Calculated properties

compound & symmetry & functional & result \\
\hline
Ti$_{3}$SO$_{5}$ & P31m & LDA & formation energy per atom -3.06 eV atom⁻¹ \\
ordered Sr$_{0.75}$Ca$_{0.25}$S & Cmmm & HSE06 & theoretical bandgap energy 3.43 eV \\
GeInSbSe & P3m1 & r²SCAN+D3(BJ) & formation energy per atom -0.28 eV atom⁻¹ \\
Mo$_{2}$RhCu & Pmmm & PBEsol+SOC & average DOS within approximately ±0.2 eV of the Fermi level 0.671 states/eV per atom; mean Fermi speed 4.479 10⁵ m/s \\